Relaxed structures from a DFT study of the gas-phase protolysis InCl3 + CH3C(O)OH → In(CH3C(O)O)Cl2 + HCl

They can include metastable forms and fragments. Learned potentials proposed many of the starting structures.

A free molecule (2 C, 2 Cl, 3 H, 1 In and 2 O atoms, singlet), relaxed in ωB97X-D3(BJ):
10
pbc="F F F"
In 0.071 -0.31 2.101
C -0.054 0.269 -1.87
H 0.871 0.738 -2.227
H -0.253 -0.673 -2.396
H -0.892 0.958 -2.064
C 0.013 0.038 -0.392
O -0.659 -0.899 0.151
O 0.718 0.793 0.354
Cl -1.477 0.797 3.374
Cl 1.662 -1.71 2.967

The reactants' complex (2 C, 3 Cl, 4 H, 1 In and 2 O atoms, singlet), relaxed in ωB97X-D3(BJ):
12
pbc="F F F"
In -0.34 -0.719 -2.278
Cl -2.575 -1.195 -2.534
Cl 0.234 1.541 -2.662
Cl 1.306 -2.231 -2.82
C 0.139 -0.001 2.196
H 0.984 0.508 2.678
H -0.791 0.419 2.611
H 0.163 -1.08 2.384
C 0.145 0.265 0.723
O -0.154 -0.617 -0.093
O 0.465 1.489 0.391
H 0.425 1.621 -0.594
